Computed values

Within r2SCAN+U, monoclinic Cr₄B₆O₁₅ (P2₁) is found to have an average volume per atom of 10.6 Å³ per atom.